compound, space group, case, functional, calculated band gap [eV]
PbSiGe2, No. 12, uniaxially strained by +3% along [010], r2SCAN meta-GGA, 0.00